First-principles data

| Formula | Symmetry | Functional | Calculated direct band gap [eV] | measured |
|---|---|---|---|---|
| rock-salt AgCl | - | LAK | 3.591 | smallest direct gap 5.15 eV |
| Si2TiO6 | #139 | DFT-PBE | 0.189 | - |